DFT results

compound  symmetry  case  expt.  theory  remark  result
CuAlF5  Pmma  -  -  r2SCAN  -  E_f -2.96 eV per atom
CsMoO2F3  Imm2  -  -  r2SCAN+rVV10  -  E_f -2.60 eV per atom
RuReCl6  P-31m  -  -  r2SCAN+rVV10  -  V/N 23.3 Å³ per atom
CsKTl2S4  I422  -  -  r2SCAN  -  V/N 29.3 Å³ per atom
Cu2CrO5  I4_1/a  -  -  r2SCAN+U  -  total magnetic moment per atom 0.00 μ_B/atom
LuNiP  Pnma  -  -  PBE  -  E_f -1.13 eV per atom
Ag2Se  C2/c  -  Ag2Se (P212121): band gap = 0.08 eV (293 K)  HSE06  -  computed band gap 0.00 eV
PrMgCu2  R-3m  -  -  r2SCAN  -  density ρ 6.00 g/cm³; energy relative to competing phases 27 meV atom⁻¹; N(E_F) 0.72 per eV per atom
Li2Zn3O4  Cmcm  -  -  r2SCAN  -  E_f -1.73 eV per atom
BaMg(SO4)2  P-3  -  -  HSE06  -  computed minimum direct energy gap 8.31 eV
palmierite-type K2Sr(SO4)2  -  -  -  HSE06  -  computed minimum direct energy gap 7.92 eV
Hg2GeSe4  I-42m  -  -  PBE  -  exfoliation energy (E_exf) 2.5 meV Å⁻²
Mo2O5  I4_1/amd  -  -  r2SCAN  -  total magnetic moment per atom 0.00 μ_B/atom
Na2H2F3(HF2)  C2/m  -  -  HSE06  -  V/N 11.4 Å³ per atom
WMnSi  Cmcm  double counting: fixed, kelvin: 600  -  PBEsol+DMFT at 600 K with a fixed double counting  -  magnetic-ion PDOS normalized to the total DOS at the poorer DMFT gap edge (0 when the gap is absent or determined by a wide band) 0.0 %; average long-lived magnetic moment of the Mn atoms from DMFT 0.9 μB
LiAuIn2Te4  I-4  -  -  r2SCAN  -  V/N 33.2 Å³ per atom
Zn4GaAsS4  I-4  -  -  r2SCAN  -  total magnetic moment per atom 0.00 μ_B/atom
Cs2Mg(TeO3)2  C2  -  -  r2SCAN+rVV10  -  V/N 24.0 Å³ per atom
Rb3LiPb2O6  C2/m  -  -  r2SCAN+rVV10  -  E_f -1.45 eV per atom
K2TeCl2F4  I4/mmm  -  -  r2SCAN+rVV10  -  V/N 23.6 Å³ per atom
Na3LaS3  Pm-3m  -  -  r2SCAN+rVV10  -  energy relative to competing phases 70 meV atom⁻¹
Mn2IrIn  P4/mmm  -  -  r2SCAN  -  E_f -0.26 eV per atom
CuMn2F6  C2  -  -  r2SCAN  the magnetic order is undecided  total magnetic moment per atom 0.63 μ_B/atom
KSr4B3N6  Im-3m  -  -  HSE06  -  computed minimum direct energy gap 3.64 eV